C(001)-(2×1):H, reaction NH2(g) + H* → NH3(g) (abstraction by a radical) at a surface C atom, slab model with a 1.01 nm² lateral cell | r2SCAN+rVV10 | transition-state Bader charge of the reacting C atom -0.11 e | transition-state Bader charge of the reacting H atom 0.24 e | transition-state Bader charge of the reacting N atom -0.89 e
otherwise H-capped (11-20) surface of the 4H polytype of SiC, reaction F* + H* → HF(g) (recombinative desorption) at two bonded surface atoms (Si-F and C-H), simulation box cross-sectional area: 1.07 nm2 | r2SCAN+rVV10 (remark: charges from the smooth valence density) | transition-state Bader charge of the reacting carbon atom -2.63 e | transition-state Bader charge of the reacting silicon atom 2.63 e | transition-state Bader charge of the reacting fluorine atom -0.79 e | transition-state Bader charge of the reacting hydrogen atom 0.70 e
uncovered Co(0001) surface, reaction OMe* → O* + CH3* (ligand's decomposition on a metal; following MeOH → OMe* + H), slab model with a 0.84 nm² lateral cell | r2SCAN+rVV10 | transition-state Bader charge of the reacting C atom -0.01 e | transition-state Bader charge of the reacting O atom -0.96 e
α-cristobalite SiO<sub>2</sub>(101) surface with 4.9 single silanol groups/nm², reaction O-W(NtBu)2(NMe2)* + NH2 → O-W(NtBu)2(NMeCH2)* + NH3 (hydrogen abstraction by a radical; following O-H* + W(NtBu)2(NMe2)2 → O-W(NtBu)2(NMe2)* + HNMe2; the grafted W is bonded to one O of the surface), simulation box cross-sectional area: 1.63 nm2 | r2SCAN+rVV10 (remark: charges from the smooth valence density) | transition-state Bader charge of the reacting carbon atom 0.31 e | transition-state Bader charge of the reacting hydrogen atom 0.20 e | transition-state Bader charge of the reacting nitrogen atom -0.97 e